Compound & Case & Theory & Remark & Result \\
\hline
vitreous MgSiO$_{3}$ & reaction Si-O + HCl → Si-Cl + H-O of one molecule with one Si-O bond, at one 1.73 Å bond picked as typical, with the attacked Si bonded to 4 O, and the leaving O to 2 Si and 1 Mg at angles of 120° and 132° to the bond, before the molecule comes & r²SCAN+rVV10 & a learned potential made the glass & Bader atomic charge Q of the attacked silicon centre 3.22 e; QTAIM charge of the leaving O atom -1.65 e \\
amorphous Si2N2O & reaction Si-N + H2S → Si-SH + H-N of one molecule with one Si-N bond, at one 1.87 Å bond picked for a low transition state and for a low product, with the attacked Si bonded to 1 O and 3 N, and the leaving N to 3 Si at angles of 89° and 153° to the bond, with the molecule beside it, before it reacts & r²SCAN+rVV10 & a learned potential made the glass & Bader atomic charge Q of the attacked silicon centre 3.10 e; QTAIM charge of the leaving N atom -2.27 e; AIM charge on the sulfur atom from the reactant molecule 0.07 e; partial charge (Bader) on the transferred H -0.04 e \\
a-SiOₓ (x = 1.75, Si$_{40}$O$_{70}$ model) & reaction Si-Si + HCl → Si-Cl + H-Si of one molecule with one Si-Si bond, at one 2.35 Å bond picked for a low transition state, with the attacked Si bonded to 3 O and 1 Si, and the leaving Si to 3 O and 1 Si at angles of 105°, 112° and 116° to the bond, in the product & r²SCAN+rVV10 & the glass is a bond-switching model & Bader atomic charge Q of the attacked silicon centre 3.20 e; QTAIM charge of the leaving Si atom 3.12 e; AIM charge on the chlorine atom from the reactant molecule -0.76 e; partial charge (Bader) on the transferred H -0.66 e \\
amorphous La2Si2O7 & reaction Si-O + H2 → Si-H + H-O of one molecule with one Si-O bond, at one 1.63 Å bond picked as typical, with the attacked Si bonded to 4 O, and the leaving O to 1 Si and 2 La at angles of 103° and 134° to the bond, with the molecule beside it, before it reacts & r²SCAN+rVV10 & a learned potential made the glass; other bonds change too & Bader atomic charge Q of the attacked silicon centre 3.21 e; QTAIM charge of the leaving O atom -1.54 e; net Bader charge on the reacting molecule's attacking H -0.03 e; partial charge (Bader) on the transferred H 0.00 e \\
amorphous SiO2 of low density & reaction Si-O + HCl → Si-Cl + H-O of one molecule with one Si-O bond, at one 1.62 Å bond picked as typical, with the attacked Si bonded to 4 O, and the leaving O to 2 Si at an angle of 123° to the bond, before the molecule comes & r²SCAN+rVV10 & the glass is a bond-switching model & Bader atomic charge Q of the attacked silicon centre 3.26 e; QTAIM charge of the leaving O atom -1.62 e \\
vitreous ZrSiO$_{4}$ & reaction Si-O + NH3 → Si-NH2 + H-O of one molecule with one Si-O bond, at one 1.67 Å bond picked for a low transition state, with the attacked Si bonded to 4 O, and the leaving O to 1 Si and 2 Zr at angles of 98° and 105° to the bond, at the transition state & r²SCAN+rVV10 & a learned potential made the glass; other bonds change too; a higher saddle may lie on the way & Bader atomic charge Q of the attacked silicon centre 3.20 e; QTAIM charge of the leaving O atom -1.28 e; AIM charge on the nitrogen atom from the reactant molecule -1.57 e; partial charge (Bader) on the transferred H 0.59 e \\
hydrogenated amorphous Si network (H$_{12}$Si$_{108}$) in which 10% of the atoms are H & reaction Si-Si + CH3OH → Si-OCH3 + H-Si of one molecule with one Si-Si bond, at one 2.36 Å bond picked as typical, with the attacked Si bonded to 4 Si, and the leaving Si to 4 Si at angles of 88°, 102° and 111° to the bond, in the product & r²SCAN+rVV10 & a learned potential made the glass & Bader atomic charge Q of the attacked silicon centre 0.68 e; QTAIM charge of the leaving Si atom 0.73 e; AIM charge on the oxygen atom from the reactant molecule -1.39 e; partial charge (Bader) on the transferred H -0.64 e \\
a-SiCN:H with 21 at.% H (modeled as Si$_{46}$N$_{32}$C$_{26}$H$_{28}$) & reaction Si-H + HBr → Si-Br + H2 of one molecule with one Si-H bond, at one 1.49 Å bond picked for a low product, with the attacked Si bonded to 1 H, 2 N and 1 C, and the leaving H to 1 Si, in the product & r²SCAN+rVV10 & the glass is a bond-switching model & Bader atomic charge Q of the attacked silicon centre 2.87 e; AIM charge on the bromine atom from the reactant molecule -0.71 e \\
Si$_{22}$C$_{22}$O$_{33}$H$_{66}$ supercell representing low-k OSG (SiCOH) with one terminal methyl per Si & reaction Si-O + H2S → Si-SH + H-O of one molecule with one Si-O bond, at one 1.64 Å bond picked for a low transition state, with the attacked Si bonded to 3 O and 1 C, and the leaving O to 2 Si at an angle of 127° to the bond, with the molecule beside it, before it reacts & r²SCAN+rVV10 & the glass is a bond-switching model & Bader atomic charge Q of the attacked silicon centre 3.14 e; QTAIM charge of the leaving O atom -1.64 e; AIM charge on the sulfur atom from the reactant molecule 0.00 e; partial charge (Bader) on the transferred H 0.03 e \\
porous organosilicate glass (SiCOH) with two methyl groups to three Si (modelled as Si27C18O45H54) & reaction Si-O + CH3OH → Si-OCH3 + H-O of one molecule with one Si-O bond, at one 1.62 Å bond picked as typical, with the attacked Si bonded to 3 O and 1 C, and the leaving O to 2 Si at an angle of 150° to the bond, at the transition state & r²SCAN+rVV10 & the glass is a bond-switching model & Bader atomic charge Q of the attacked silicon centre 3.16 e; QTAIM charge of the leaving O atom -1.55 e; AIM charge on the oxygen atom from the reactant molecule -1.33 e; partial charge (Bader) on the transferred H 0.66 e \\
amorphous HfSiO4 & reaction Si-O + NH3 → Si-NH2 + H-O of one molecule with one Si-O bond, at one 1.6 Å bond picked for a low transition state, with the attacked Si bonded to 4 O, and the leaving O to 2 Si at an angle of 130° to the bond, with the molecule beside it, before it reacts & r²SCAN+rVV10 & a learned potential made the glass; other bonds change too & Bader atomic charge Q of the attacked silicon centre 3.25 e; QTAIM charge of the leaving O atom -1.64 e; AIM charge on the nitrogen atom from the reactant molecule -1.28 e; partial charge (Bader) on the transferred H 0.46 e \\
BSG (Si$_{30}$B$_{8}$O$_{72}$, B:Si = 4:15) & reaction Si-O + HCl → Si-Cl + H-O of one molecule with one Si-O bond, at one 1.62 Å bond picked for a low transition state, with the attacked Si bonded to 4 O, and the leaving O to 1 B and 1 Si at an angle of 136° to the bond, with the molecule beside it, before it reacts & r²SCAN+rVV10 & the glass is a bond-switching model & Bader atomic charge Q of the attacked silicon centre 3.26 e; QTAIM charge of the leaving O atom -1.62 e; AIM charge on the chlorine atom from the reactant molecule -0.35 e; partial charge (Bader) on the transferred H 0.34 e \\
Si$_{42}$C$_{10}$O$_{64}$ model of amorphous silicon oxycarbide containing 9 at.% carbon and no hydrogen & reaction Si-C + HBr → Si-Br + H-C of one molecule with one Si-C bond, at one 1.88 Å bond picked for a low transition state, with the attacked Si bonded to 2 O and 2 C, and the leaving C to 4 Si at angles of 87°, 109° and 139° to the bond, in the product & r²SCAN+rVV10 & the glass is a bond-switching model & Bader atomic charge Q of the attacked silicon centre 2.89 e; QTAIM charge of the leaving C atom -2.16 e; AIM charge on the bromine atom from the reactant molecule -0.61 e; partial charge (Bader) on the transferred H 0.02 e \\